Calculated properties

BaMgZrSe4 (P4/nbm) by PET-OMAD-S+D3(BJ) (machine-learned potential) -> volume per atom 29.1 Å3/atom
LuYZr (#156) by DFT-LDA -> DOS within ~0.2 eV of EF 1.223 states/eV per atom, Fermi velocity averaged over the Fermi surface 2.912 10⁵ m/s
HfZr2Ru3 (P4/mmm) by optB88-vdW (remark: doubtful: it includes the strain energy of another functional's geometry) -> E_f -0.74 eV atom⁻¹
AsGa2In3Sb4 (#160), -2.25% [0001] uniaxial strain, lateral dimensions fixed by DFT (PBEsol) (remark: without LO-TO splitting) -> highest optical phonon frequency at Γ 244 cm⁻¹
As2GaIn (#8) by SCAN+rVV10 -> E_f -0.31 eV atom⁻¹
AlCoIrZr (#216), (001) plane strained biaxially by +2.4%, remaining dimensions unchanged by hybrid DFT (HSE06) -> computed E_gap 0.00 eV
chalcopyrite CdSb2Sn, (100) in-plane biaxial strain of -2.4% by DFT (r2SCAN) (remark: without LO-TO splitting) -> highest optical phonon frequency at Γ 185 cm⁻¹
SrCa3Ge4 (Cm), -2% uniaxial strain along [100] by PET-OMAD-S (machine-learned potential) (remark: without LO-TO splitting) -> highest optical phonon frequency at Γ 213 cm⁻¹
iron monosilicide (#191) by r²SCAN+rVV10 -> net magnetization 0.69 μB/atom [experimental value: FeSi (phase not stated): saturation moment per atom 0.1 μB (5 K, disordered alloy, per Fe atom, magnetisation measurements)]
KNaAsH (P3m1) by DFT (r2SCAN) -> volume per atom 24.6 Å3/atom
HgMg3Se2Te2 (#156), in the unit cell of Cd3HgSe2Te2 by HSE12 -> computed minimum direct energy gap 1.571 eV
Li3ErBi2 (P-3m1) by hybrid DFT (HSE06) -> DOS within ~0.2 eV of EF 0.020 states/eV per atom, spin polarization around the Fermi energy 74.37 %, largest local spin magnetic moment μ_spin 3.020 μ_B